Computed values

CH$_{3}$CH(CH$_{2}$)CH$_{3}$ dissociation step Al(CH$_{3}$CH(CH$_{2}$)CH$_{3}$)3* → Al(CH$_{3}$CH(CH$_{2}$)CH$_{3}$)2* + CH$_{3}$CH(CH$_{2}$)CH$_{3}$* on Al/Sc-terminated Al$_{3}$Sc(111), Br precoverage 6.9 nm⁻², surface cell area 2.03 nm² by r2SCAN+rVV10//rev-vdW-DF2 (remark: the same calculation in rev-vdW-DF2 missed its lab check on clean surfaces' barriers) -> activation barrier from the adsorbed reactant 1.28 eV, energy of the transition state relative to the gas-phase reactant 0.46 eV
clean α-Al$_{2}$O$_{3}$(0001) surface, Cl atom (bonded to W; Cl-W 2.29 Å) of intact adsorbed WOCl4, surface coverage 0.73 nm⁻² by r2SCAN+rVV10 (remark: partly dissociated, with a bond stretched by over 18%; at best metastable, as a reacted form is lower; a bond of the surface opens) -> height above the adsorbate-free surface's top heavy atom 4.7 Å
gas-phase formation of InBrCl$_{2}$ and HCl from InCl$_{3}$ and HBr by protonolysis by CCSD(T)//ωB97X-D3(BJ) -> reaction enthalpy at 298 K -19.7 kJ/mol
aqueous-phase reaction of HF, aided by H$_{3}$O⁺, with the silicon nitride model compound Si(NHSiH$_{3}$)(OH)$_{2}$-NHSiH$_{3}$ to break the Si–N bond, explicit solvation by 3 extra waters, 1 molar etchant in preassociated form, associative channel by LC-ωPBE-D3(BJ)/SMD//B3LYP-D4 (remark: this method missed its lab check) -> Gibbs energy of the second intermediate relative to the separated reactants (adduct, 25 °C) -17.1 kJ/mol, Gibbs energy of the second transition state relative to the separated reactants (H transfer, 25 °C) -12.5 kJ/mol, Gibbs energy of the third intermediate relative to the separated reactants (adduct, 25 °C) -42.6 kJ/mol
3C-gallium(III) phosphide, V$_{P}$ center, μ$_{tot}$(q = +2) = 1 μB, μ$_{tot}$(q = +1) = 0 μB by HISS (remark: one charge is never the lowest (negative U); such values missed their lab check) -> relaxation energy (charge +2, from the geometry of charge +1) 0.73 eV, Huang Rhys factor (charge +2, from the geometry of charge +1) 62, effective phonon energy (charge +2, along the +2/+1 configuration coordinate) 11 meV, relaxation energy (charge +1, from the geometry of charge +2) 0.55 eV, Huang Rhys factor (charge +1, from the geometry of charge +2) 46, effective phonon energy (charge +1, along the +2/+1 configuration coordinate) 12 meV
gas-phase dissociation SnCl2(SMe2) → SnCl2 + Me2S by CCSD(T)//ωB97X-D3(BJ) (remark: not checked against measurements) -> bond dissociation energy at 0 K 0.83 eV
initially clean W(110) carrying 14.2 F per square nanometre, one impact of a neutral 25 eV Ar atom, incident along the normal, on a line that passes 1.68 Å from F 1.6 Å above the top and 1.37 Å from F 1.3 Å above the top, slab at 0 K by r2SCAN molecular dynamics (remark: not checked against measurements; one trajectory, not a mean) -> kinetic energy of the reflected Ar 5.25 eV, share of its energy that the reflected Ar keeps 21.0 %, exit angle of the reflected Ar (from the normal) 12 degrees, scattering angle of the reflected Ar (from its incident direction) 168 degrees
fragmentation Ta(CH$_{3}$O)$_{3}$(NH$_{2}$)(a) → Ta(CH$_{3}$O)$_{2}$(NH$_{2}$)(a) + CH$_{3}$O(a) on (10-11)-oriented ε-TaN with nitrogen termination by harmonic transition-state theory on optB88-vdW//rev-vdW-DF2 (remark: the same calculation in rev-vdW-DF2 missed its lab check on barriers) -> log10 of the forward rate constant in s⁻¹ (200 °C) 5.6, log10 of the forward rate constant in s⁻¹ (300 °C) 7.0, log10 of the forward rate constant in s⁻¹ (400 °C) 8.0, log10 of the backward rate constant in s⁻¹ (300 °C, per site at unit coverages) 5.0
bare (110) face of AlAs, reaction NH3(g) → NH2* + H* (dissociative adsorption; NH2 goes to the Al atom and H to the As atom) at two bonded surface atoms (bare Al and bare As), 1.36 nm² supercell by transition-state theory on rev-vdW-DF2//r2SCAN+rVV10 (remark: r2SCAN+rVV10 missed its lab check on barriers) -> log10 of the rate of crossing the barrier in s⁻¹ (from the gas at 1 Torr, per free site, 550 °C) 2.2, log10 of the rate of crossing the barrier in s⁻¹ (from the gas at 1 Torr, per free site, 700 °C) 2.4, log10 of the rate constant of crossing the barrier in s⁻¹ (from the adsorbed state, 400 °C) 1.4, log10 of the rate constant of crossing the barrier in s⁻¹ (from the adsorbed state, 550 °C) 3.7, log10 of the rate constant of crossing the barrier in s⁻¹ (from the adsorbed state, 700 °C) 5.2
amorphous indium-zinc oxide (5:1 In:Zn), In atom (bonded to 6 O at 2.08 to 2.32 Å), quenched, defect-free, sample ID 5 by LAK on r2SCAN geometries (remark: such values missed their lab check, which had only other elements; a learned potential made the glass) -> quadrupole coupling C_Q of ¹¹⁵In 198 MHz
reaction Ti(N(CH3)2)2Cl2(g) + 3/2 [AlI3]2(g) + 9/2 H2(g) → TiAl(s) + 2 AlCl(g) + HN(CH3)2(g) + CH3NCH2(g) + 9 HI(g) by ωB97M-V with measured sublimation enthalpies and rev-vdW-DF2's formation energy of the solid (remark: this method missed its lab check) -> reaction enthalpy at 298 K 13.72 eV
amorphous In-Zn oxide (In:Zn = 1:5), O atom (bonded to 4 Zn; 3.15 Å from the defect) at an O vacancy (charge +2; the missing O was bonded to 4 Zn; nearest metals Zn at 2.1 Å, Zn at 2.4 Å, Zn at 2.5 Å, Zn at 3.1 Å and Zn at 3.2 Å) by r²SCAN (remark: such values missed their lab check; a learned potential made the glass; includes a lasting rearrangement of the glass) -> quadrupole coupling C_Q of ¹⁷O 2.46 MHz, field-gradient asymmetry η 0.86
cubic C (carbon) (Fd-3m, No. 227), (C$_{i}$–As$_{C}$) defect complex, charge +2, spin 1/2, about Cs symmetry, nucleus: As with 4 C at 1.78 to 1.82 Å, part of the defect, 2.35 Å from the atom with the most spin by DD-PBE0 on HSE06 geometries -> quadrupole coupling eQVzz/h of ⁷⁵As 43.4 MHz, net spin on the atom (in its Voronoi cell) 0.018 electrons
single nickel atom on the (211) face of molybdenum by transition-state theory on PBEsol with r2SCAN+rVV10's prefactor (remark: the same calculation in r2SCAN+rVV10 missed its lab check on barriers) -> rate per path of hopping in the easiest direction (25 °C) 110000 s⁻¹, rate per path of hopping in the easiest direction (100 °C) 3.5e+06 s⁻¹, rate per path of hopping in the easiest direction (250 °C) 1.8e+08 s⁻¹, rate per path of hopping in the easiest direction (400 °C) 1.6e+09 s⁻¹
CdI2-type hafnium disulphide, Cl$_{S}$ center by HSE06 (remark: a less sure level; may be too deep; this method missed its lab check) -> transition level below conduction band (+1/0) 0.14 eV
Al$_{2}$O$_{3}$ film on the GaN(0001) substrate, O atom (bonded to 4 Ga at 1.97 to 2.14 Å; 0.2 Å from the defect's centre; 1.6 Å into the GaN from the interface at the Ga face (0001) of GaN) at an N vacancy (charge +3; 1.5 Å into the GaN from the interface at the Ga face (0001) of GaN) in a stack by HSE06 ΔSCF (remark: atoms' shifts narrowly missed their lab check; one small model of the interface; the glass has partly ordered; includes a wider rearrangement of the stack; atoms move off their sites) -> core-level O 1s binding-energy shift (relative to the same atom without the defect) 1.20 eV
N dangling bond (backed by two Si) with added H near the interface of SiO2 on Si3N4 (model 2), 2.9 Å into the a-Si$_{3}$N$_{4}$ from interface 2 by HISS (remark: one site in one model; a lower structure may be missing; not checked against measurements) -> binding energy (positive if bound) relative to a free H atom (charge 0 before and after) 5.22 eV, binding energy (positive if bound) relative to a free H atom (Fermi level at the VBM of amorphous Si3N4) 5.22 eV, binding energy (positive if bound) relative to a free H atom (Fermi level at mid-gap of amorphous Si3N4) 4.25 eV, binding energy (positive if bound) relative to a free H atom (Fermi level at the CBM of amorphous Si3N4) 1.61 eV
zincite (zinc(II) oxide), Mn$_{Zn}$ center, q = +1, S = 4/2, without phonon–carrier scattering, n$_{def}$ = 1×10²⁰ cm⁻³ by PBEsol (partly with r2SCAN force constants) + T-matrix and Boltzmann transport (remark: the same calculation in r2SCAN missed its lab check on dopants that give free carriers; the defect's scattering is probably a little low; leaves out scattering by the defect's spin or reorientation; from a small supercell, whose images affect the defect strongly; sensitive to a small gap between the defect's levels) -> mean phonon-defect scattering rate from the force-constant change alone (1.5 THz) 7.3 ns⁻¹, mean phonon-defect scattering rate from the force-constant change alone (2 THz) 47 ns⁻¹, mean phonon-defect scattering rate from the force-constant change alone (3 THz) 28 ns⁻¹, mean phonon-defect scattering rate from the force-constant change alone (4 THz) 27 ns⁻¹
ordered Hf$_{0.5}$Zr$_{0.5}$O$_{2}$ (Pc, No. 7), (W$_{Hf}$–Al$_{Hf}$) defect complex, polar orthorhombic phase, Hf and Zr in alternate (001) planes, charge -2, spin 3/2, about C1 symmetry, nucleus: Hf with 7 O at 2.03 to 2.27 Å, 3.41 Å from the atom with the most spin by DD-PBE0 on HSE06 geometries (remark: hardly checked against measurements for such a metal; the isotropic part lacks core polarization) -> isotropic ¹⁷⁷Hf hyperfine coupling a 5.35 MHz, axial ¹⁷⁷Hf hyperfine coupling b (A∥ = a + 2b) 0.22 MHz
heavily V-doped Si$_{3}$Ge (P-4m2) with 6.25% substitution on the Ge sublattice (7.5×10²⁰ cm⁻³), ordered alloy, neutral dopants in a periodic supercell, undoped r2SCAN lattice parameters, without SOC by TASK on r2SCAN geometries (remark: not checked against measurements; the valence band edge is ill-defined) -> mean energy of the minority-spin V d level in the conduction band (above the valence band edge) 1.76 eV, bottom of the minority-spin V d level in the conduction band (above the valence band edge) 0.74 eV, top of the minority-spin V d level in the conduction band (above the valence band edge) 2.81 eV, filling of the minority-spin V d level in the conduction band 0.0 %, share on V of the minority-spin V d level in the conduction band 42 %
4H-SiC(11-20) passivated with hydrogen except at the sites involved, reaction SiH2(g) + CH3* → CH2(SiH3)* (insertion in a surface bond) at a surface Si atom, H adsorbed on a neighboring C atom, simulation cell of 1.07 nm² by r2SCAN+rVV10 -> Si-C distance at the transition state (a bond that the reaction forms) 2.31 Å, Si-H distance at the transition state (a bond that the reaction forms) 1.51 Å, C-H distance at the transition state (a bond that the reaction breaks) 1.55 Å, lower bound on the transition state's imaginary frequency 1139 cm-1
(101)-oriented alpha-cristobalite SiO$_{2}$ with a silanol number of 4.9 OH/nm2 (all single silanols), reaction O-W(NtBu)2(NMe2)* → O-WH(NtBu)2* + MeN=CH2 (β-hydride elimination; following O-H* + W(NtBu)2(NMe2)2 → O-W(NtBu)2(NMe2)* + HNMe2; the grafted W is bonded to one O of the surface), 1.63 nm² supercell by r2SCAN+rVV10 (remark: not checked against measurements) -> reaction energy (to the separated products) 2.23 eV, reaction energy (to the adsorbed products, before desorption) 1.67 eV, desorption energy of the gaseous product 0.55 eV
orthorhombic Sb2Se3 (Pnma), I on Se's site, on the 4c site with 3 Sb neighbours at a mean 2.76 Å by r2SCAN+rVV10 -> Bader charge of the I atom (defect charge +1) -0.37 e, Bader charge of the I atom (defect charge -1) -0.41 e
baddeleyite-type hafnium dioxide, (Nb$_{Hf}$–F$_{O}$) defect complex, charge +1, spin 1/2, on the O site with 3 Hf at a mean 2.08 Å, about C1 symmetry, nucleus: O with 1 Nb at 2.14 Å and 3 Hf at 2.14 to 2.26 Å, 2.14 Å from the atom with the most spin by PBEsol on HSE06 geometries -> isotropic ¹⁷O hyperfine coupling a 0.94 MHz, axial ¹⁷O hyperfine coupling b (A∥ = a + 2b) -4.61 MHz, quadrupole coupling eQVzz/h of ¹⁷O -1.04 MHz, net spin on the atom (in its Voronoi cell) 0.038 electrons